Calculated properties

formula & symmetry & system & method & remark & result \\
\hline
titanium & No. 194 & He diffusing interstitially & PBEsol on rescaled r2SCAN geometries & not checked against measurements & migration barrier for diffusion within the (001) plane (without zero-point energy) 0.34 eV; migration barrier for diffusion within the (001) plane (with zero-point energy from r2SCAN) 0.28 eV \\
non-crystalline In–Ga–Zn oxide with [In]:[Ga]:[Zn] = 10:1:1 & - & In atom (bonded to 5 O; 2.72 Å from the defect) at an O vacancy holding two H (charge +2; as one H on metal and a hydroxyl; the missing O was bonded to 2 In and 1 Ga; nearest metals Ga at 1.8 Å, In at 2.0 Å, In at 2.3 Å, In at 3.2 Å and In at 3.5 Å) & HSE06 on r2SCAN geometries & such values missed their lab check, which had only other elements; a learned potential made the glass & quadrupole coupling C_Q of ¹¹⁵In 249 MHz \\
ZrF4* + AlCl3* → AlCl3F* + ZrF3* over Al-terminated ZrAl3(110) in the D0_23 structure & - & - & harmonic transition-state theory on optB88-vdW//rev-vdW-DF2 & the same calculation in rev-vdW-DF2 missed its lab check on barriers & log10 of the forward rate constant in s⁻¹ (200 °C, per site at unit coverages) 0.0; log10 of the forward rate constant in s⁻¹ (300 °C, per site at unit coverages) 2.3; log10 of the forward rate constant in s⁻¹ (400 °C, per site at unit coverages) 3.9; log10 of the backward rate constant in s⁻¹ (300 °C, per site at unit coverages) 10.2 \\
Al1 Os1 & No. 221 & unsupported (110) film with a thickness of 0.85 nm, made, 4 atomic layers thick, [001] transport at 300 K, states projected onto atom-centered spheres & DFT-r2SCAN & - & share of the ballistic conductance (layer 1 from the top, Al/Os) 25.5 %; share of the ballistic conductance (layer 2 from the top, Al/Os) 24.5 % \\
gaseous Sn(NEtMe) & - & name: (ethylmethylamido)tin & binary-encounter-Bethe (BEB) theory on G0W0 levels//ωB97X-D3(BJ) & this method missed its lab check & peak total electron-impact ionization cross section 16.6 Å² \\
Zn_i in amorphous HfO2 & - & E_F halfway between the valence and conduction band edges & PBEsol on r2SCAN geometries & not checked against measurements; a learned potential made the glass & most stable charge state 2 e \\
bare (10-10)-oriented AlN surface & - & ordered monolayer of the thiol C11H24OS (R-SH → RS* + H*, R = 11-hydroxyundecyl, H* on a surface anion), grafting density 4.32 molecules/nm², 2 per simulation cell & BEEF-vdW on rev-vdW-DF2 geometries & not checked against measurements & reaction energy per molecule (from the uncoated surface and the gas, negative if favourable) -3.49 eV \\
ruthenium & No. 194 & substitutional Os & optB86b-vdW on r2SCAN geometries & not checked against measurements & solution energy (against bulk Os) -0.03 eV \\
bare (0001) β-Si3N4 & - & surface Si atom (bonded to 3 N, and to Cl of the adsorbate; 0.3 Å below the adsorbate-free surface's top heavy atom; Si-N 1.70 to 1.76 Å, Si-adsorbate Cl 2.08 Å) beside intact adsorbed TaCl5, coverage 0.67 × 10¹⁴ cm⁻² & r2SCAN on r2SCAN+rVV10 geometries & the surface is metastable, as it has a lower form; partly dissociated, with a bond stretched by over 18% & Bader charge of Si (ground state) 3.03 e; Bader charge of Si (with the core hole, counting its charge) 2.83 e \\
Al2O3 on As-terminated In0.5Ga0.5As(001) & - & As dangling bond (backed by one Al, one Ga and one In) with added F (charge -1; spin moment 1 μB; 0.3 Å into the In0.5Ga0.5As from the interface; nearest its centre are Al at 1.5 Å, F at 1.6 Å and As at 1.6 Å) in a stack & PBEsol on HSE06 geometries & atoms' shifts narrowly missed their lab check; one small model of the interface; the alloy is an ordered stand-in; the passivant doesn't stay bonded at the defect; the defect has rebonded away from its first site & initial-state Al 2p binding-energy shift caused by the defect (one atom 1.5 Å from the defect's centre) -0.76 eV; initial-state As 3d binding-energy shift caused by the defect (one atom 1.6 Å from the defect's centre) -0.97 eV; initial-state Ga 2p binding-energy shift caused by the defect (one atom 2.5 Å from the defect's centre) -0.28 eV; initial-state O 1s binding-energy shift caused by the defect (one atom 2.5 Å from the defect's centre) -0.47 eV; initial-state O 1s binding-energy shift caused by the defect (one atom 2.9 Å from the defect's centre) -0.50 eV; initial-state O 1s binding-energy shift caused by the defect (one atom 3.3 Å from the defect's centre) -0.78 eV \\
reaction HF* + O* → OH* + F* on Rh(100) & - & - & harmonic transition-state theory on rev-vdW-DF2 & this method missed its lab check on barriers; a lower minimum than the products' lies just after the saddle; the saddle is mainly another motion than the bond's breaking & log10 of the backward rate constant in s⁻¹ (300 °C, per site at unit coverages) 9.6 \\
polar orthorhombic (Pca21) Hf0.25Zr0.75O2 with Al on 12.5% of the cation sites and compensating vacancies on 3.12% of the O sites & - & stress-free, one quasi-random Zr21Hf7Al4O62 cell, single domain, axis 1 the long one and 3 along the polarization as counted from fluorite & DFT (LDA) & not checked against measurements; a more distorted form of the stress-free polar phase is lower; functionals disagree widely & piezoelectric constant e33 -2.07 C/m² \\
(101)-oriented alpha-cristobalite SiO2 with 4.9 Q3 Si-OH surface sites per nm² & - & band of the Si-O stretch of OH bonded to Si (mixed with the motion of the slab's own bonds; the higher in wavenumber of 2 such; 2 modes per cell) at the reacting site after the step O-SiMe3* + SiCl4 → O-SiCl3* + SiMe3Cl (earlier: SiMe3(NMe2) binds at O-H and loses NMe2 as HNMe2), supercell cross-section 1.6 nm² & HSE06-D3(BJ) & not checked against measurements; the product may have lower forms & infrared intensity (per cell, field normal to the surface) 39 km/mol \\
the product complex of the gas-phase abstraction Ni(tmeda)Cl2 + O → Ni(CH3N(CH3)CH2CHN(CH3)CH3)Cl2 + OH & - & triplet; tmeda: tetramethylethylenediamine & r2SCAN-D4//ωB97X-D3(BJ) & not checked against measurements & enthalpy at 298 K relative to the separated reactants -301.3 kJ/mol \\
otherwise clean (110)-oriented InSb surface & - & reaction CH3* + H* → CH4(g) (recombinative desorption) at two top atoms that face each other across a trough (In-CH3 and Sb-H), periodic surface cell, 1.80 nm² & HSE06-D3(BJ)//r2SCAN+rVV10 & not checked against measurements & reaction energy (to the separated products) -1.00 eV; reaction energy (to the adsorbed products, before desorption) -1.24 eV; desorption energy of the gaseous product 0.24 eV \\
amorphous GaZnO_x (Ga/Zn = 5/1) & - & Ga atom (bonded to 4 O at 1.85 to 1.87 Å), quenched structure 8, no defects & LAK on r2SCAN geometries & such values missed their lab check; a learned potential made the glass & quadrupole coupling C_Q of ⁷¹Ga 11.4 MHz \\
single Fe adatom on TiN(111) with 1 ML of O occupying the sites of the next N layer & - & - & RPBE & the same calculation in r2SCAN+rVV10 missed its lab check on barriers; an idealized termination & hopping diffusion barrier in the easiest direction 0.526 eV \\
CH3OH* → CH2OH* + H* on Mo(321) precovered with 3.0 (CH3)3CN/nm² & - & cell cross-section 1.67 nm^2 & r2SCAN+rVV10//rev-vdW-DF2 & the same calculation in rev-vdW-DF2 missed its lab check on clean surfaces' barriers; the layer has a lower arrangement that the search missed; the layer rearranges into a higher form than its reference, and a lower one may exist; the search may have missed a lower arrangement of the layer; the clean surface's cell may differ in width & energy of the transition state less that on the clean surface, both relative to the gas 0.37 eV \\
scission of the Si-H bond of SiH3-H by HF with H3O⁺ in water & - & direct mechanism with no adduct intermediate, 3 additional explicit waters, preformed etchant complex at 1 mol/L & B3LYP-D4/C-PCM & this method missed its lab check & Gibbs energy rise at 25 °C (between the two points that set ωB97M-V's barrier) 108.5 kJ/mol \\
Ta substituting for Al at the (112)[1-10] symmetric tilt grain boundary in θ-CuAl2 & - & 1.21 solute atoms per nm² & PBEsol + Landauer transport & the same calculation in r2SCAN missed its lab check on pure metals' clean boundaries; may include another fault beside the boundary; a lower structure may exist; may not be converged & specific resistance added to the clean boundary's 0.289 fΩ m²; specific resistance 0.805 fΩ m²; mean electron reflection probability 45.3 %; Landauer conductance per area 0.5625 ×10¹⁵ S/m² \\
polar orthorhombic (Pca21) Hf0.5Zr0.5O2 with Eu on 12.5% of the cation sites and compensating vacancies on 3.12% of the O sites & - & stress-free, one quasi-random Hf14Zr14Eu4O62 cell, single domain, axis 1 the long one and 3 along the polarization as counted from fluorite & DFT-HSE06 & not checked against measurements & elastic constant C11 304 GPa; elastic constant C22 376 GPa; elastic constant C33 379 GPa; elastic constant C23 129 GPa; elastic constant C13 100 GPa; elastic constant C12 130 GPa \\
carbon & No. 227 & substitutional vanadium, charge 0, spin 1/2, about D2d symmetry, nucleus: C with 4 C at 1.53 to 1.55 Å, 4.37 Å from the atom with the most spin, mean of 8 alike & DD-PBE0 on HSE06 geometries & - & isotropic ¹³C hyperfine coupling a 0.83 MHz; axial ¹³C hyperfine coupling b (A∥ = a + 2b) 0.23 MHz; net spin on the atom (in its Voronoi cell) 0.000 electrons \\
substitutional N on the Si site with added H near the HfO2/Si(001) interface & - & interface 1 (HfO2 on the upper Si(001) face), 1.8 Å into the Si & TASK & one site in one model; shallow levels aren't counted; includes a wider rearrangement of the stack; its depth differs with its charge & stable charge across the gap of Si 0.00 e \\
amorphous GaZnO_x (Ga/Zn = 2/1) & - & Ga atom (bonded to 4 O; 3.54 Å from the defect) at an O vacancy (charge 0; the missing O was bonded to 3 Ga; nearest metals Ga at 1.4 Å, Ga at 1.6 Å, Ga at 2.0 Å, Zn at 3.4 Å and Ga at 3.5 Å) & DFT-r2SCAN & such values missed their lab check; a learned potential made the glass; the sign means little, as η is near 1 & quadrupole coupling C_Q of ⁷¹Ga -8.0 MHz; field-gradient asymmetry η 0.96 \\
Ti at the [1-10]-tilt Σ11 (332) symmetric grain boundary in fcc Cu & - & occupying Cu lattice sites, 3.34 solutes per nm² & DFT-r2SCAN & - & shortest Ti-Ti distance 2.53 Å; shortest Ti-Cu distance 2.64 Å; Bader charge of the Ti solute 1.10 e; expansion normal to the boundary, relative to the clean one 0.09 Å \\
zinc-blende gallium antimonide & No. 216 & defect pair of a Ga-on-Sb antisite and a substitutional Be impurity at the Ga site, charge -1, C3v symmetry, local vibrational mode: the 2nd highest of 2 found about its light atoms & DFT-r2SCAN & - & share of the mode's kinetic energy (on the defect's Be) 0.86; angle of the motion from a ⟨111⟩ direction (for the defect's Be) 0 degrees \\
cleavage of the Ge-H bond of Ge(GeH3)3-H (a cluster model of germanium) by OH⁻ with N(CH3)4⁺ in aqueous solution & - & direct mechanism with no adduct intermediate, 3 additional explicit waters, preformed etchant complex at 1 mol/L & ωB97M-V/C-PCM//B3LYP-D4 & this method missed its lab check; the change with temperature is unreliable; ωB97M-V's barriers for Ge and SiGe are far above those from measured etch rates & log10 of the Eyring rate per bond in s⁻¹ (80 °C, 1 mol/L of preassociated etchant) -6.3 \\
zinc-blende GaP & F-43m & Cr on Ga's site, charge -1, 4 unpaired electrons, no free-carrier scattering, 1e20 defects/cm³ & PBEsol (partly with r2SCAN force constants) + T-matrix and Boltzmann transport & the same calculation in r2SCAN missed its lab check on dopants that give free carriers; the defect's scattering is probably a little low; leaves out scattering by the defect's spin or reorientation; rough, as its electronic state depends on the k-points; sensitive to a small gap between the defect's levels & lattice thermal conductivity at 300 K (free paths limited by boundaries to 20 nm) 5.98 W/(m K); lattice thermal conductivity at 300 K (free paths limited by boundaries to 100 nm) 11.2 W/(m K); lattice thermal conductivity at 300 K (free paths limited by boundaries to 1000 nm) 15.9 W/(m K) \\
initially clean Si(100)-p(2×2) buckled-dimer surface with Cl at a coverage of 10.2 × 10¹⁴ cm⁻² & - & one impact of a neutral 25 eV H atom, normal incidence at 0 K, aimed 0.1 Å off the highest Si, the path missing an Cl 1.0 Å above the top by 1.85 Å and a top-level Si by 0.10 Å & r2SCAN molecular dynamics & the pseudopotentials make the closest collision's repulsion too low; one trajectory, not a mean & greatest depth of the H (below the host's highest atom, negative above it) -0.67 Å; closest approach of the projectile to any Cl atom 1.73 Å; closest approach of the projectile to any Si atom 0.70 Å; greatest recoil energy of any of the slab's Si atoms 2.86 eV; greatest recoil energy of any of the slab's Cl atoms 0.28 eV \\
hydroxylated hexagonal La2O3(0001) with a surface OH concentration of 10.0 × 10¹⁴ cm⁻² & - & O atom (in C3H8AlO2; bonded to C and Al; accepting 2 H bonds from O) of the adsorbed product of the step O-AlMe(OiPr)* + H2O → O-Al(OH)(OiPr)* + CH4 (earlier: AlMe2(OiPr) monomer binds at O-H and loses Me as CH4), coverage 0.83 × 10¹⁴ cm⁻² & r2SCAN ΔSCF on r2SCAN+rVV10 geometries & its lab check passed, but had no case like this; one of several forms of this termination; the surface is metastable, as it has a lower form; the substrate's O line converged slowly; the product may have lower forms & initial-state part of the O 1s shift (relative to the substrate's own line) 1.55 eV \\
second transition state of water attack on the SiO2 model cluster Si(OSiH3)(OH)2-OSiH3 in aqueous solution (Si–O cleavage pathway) & - & 6 further explicit waters, in pure water, associative path; at this point: H transfer & ωB97M-V/SMD//B3LYP-D4 & - & Si-O Wiberg bond order (bond to the leaving group) 0.41; intrinsic atomic orbital charge on the central Si 1.87 e; intrinsic atomic orbital charge on the leaving O -0.90 e \\
monoclinic hafnium oxide & - & defect pair of an O monovacancy and a substitutional Ca impurity at the Hf site, O site, CN = 3 (Hf), d_avg = 2.08 Å, M = 0 μB (q = 0), 1 μB (q = -1), metastable at q = -1 & DFT-r2SCAN & the host also self-traps holes; such barriers missed their lab check, and real ones can be far lower & classical capture barrier from the configuration-coordinate curves (hole capture at charge -1) 1.30 eV; Marcus capture barrier (hole capture at charge -1) 1.05 eV \\